DFT results

formula  theory  electronic contribution to the dielectric constant
kesterite Cu₂ZnSiTe₄  r2SCAN  10.97